{"formula": "SrScAgSeTe2", "sg": "Cmcm", "case": "(110) surface, 8.1 Å film", "xc": "DFT (LDA)", "remark": "doubtful: it includes the strain energy of another functional's geometry", "E_surf [J m-2]": 0.65}